Calculated properties

OFR2 gives an aluminum-on-titanium substitution in Ni3Sn-type InTi3 (substituted fraction x = 1/18) (remark: doubtful: it includes the strain energy of another functional's geometry) a substitution energy of -0.2 eV.
BLYP gives a tantalum-on-lutetium substitution in beta-lutetium pyrosilicate (substituted fraction x = 1/6) (remark: doubtful: it includes the strain energy of another functional's geometry) a substitution energy of 5.6 eV.
HSE06 predicts that a tin-on-magnesium substitution (12-fold site) in anticotunnite magnesium silicide (substituted fraction x = 1/16) (remark: doubtful: it includes the strain energy of another functional's geometry) has a substitution energy of 0.9 eV.
PBEsol gives an iridium-on-aluminum substitution in β-aluminum titanate (substituted fraction x = 1/12) a substitution energy of 7.4 eV.
r²SCAN+D3(BJ) gives a germanium-on-arsenic substitution in monoclinic AsS2Sc4 (P2_1/m) (substituted fraction x = 1/4) a substitution energy of 1.0 eV.
r²SCAN+D3(BJ) predicts that a calcium-on-rubidium substitution in tetragonal CsO4OsRb (I-4) (substituted fraction x = 1/4) has a substitution energy of -1.5 eV.
r2SCAN predicts that a gold-on-cobalt substitution in chi-Co3W (substituted fraction x = 1/18) has a substitution energy of 1.2 eV.
PBEsol gives a tin-on-bismuth substitution in monoclinic Bi2NiO8Pt (P2/m) (substituted fraction x = 1/4) a substitution energy of -1.9 eV.
r²SCAN+D4 gives a tellurium-on-chlorine substitution (site 2 of 2) in triclinic Br2ClIn (P1) (substituted fraction x = 1/8) (remark: doubtful: it includes the strain energy of another functional's geometry) a substitution energy of 2.5 eV.
PET-OMAD-S (machine-learned potential) predicts that Au substituting for Cu in CaCu2O3 (Pmmn) (1 in 16) has a substitution energy of 1.4 eV.
MACE-MPA-0 (machine-learned potential) gives a palladium-on-rhodium substitution in orthorhombic MgRhZr (Pnma) (substituted fraction x = 1/8) a substitution energy of 0.1 eV.
r2SCAN gives a gallium-on-aluminum substitution (site 2 of 3) in tetragonal Al4La2Pd3Pt (P-4m2) (substituted fraction x = 1/16) a substitution energy of 0.1 eV.
PBEsol predicts that an iron-on-ruthenium substitution in tetragonal AgCRuSc2 (P4/mmm) (substituted fraction x = 1/6) has a substitution energy of 0.0 eV.
r2SCAN predicts that a sodium-on-hafnium substitution in trigonal HfSnZr (P31m) (substituted fraction x = 1/9) has a substitution energy of 1.5 eV.
r2SCAN gives a gallium-on-zinc substitution in a sheet of zinc indium selenide (substituted fraction x = 1/4) a substitution energy of -0.3 eV.
r²SCAN+SOC predicts that W substituting for Ta in TaIrSi (Pnma) (1 in 8) (remark: doubtful: it includes the strain energy of another functional's geometry) has a substitution energy of 1.5 eV.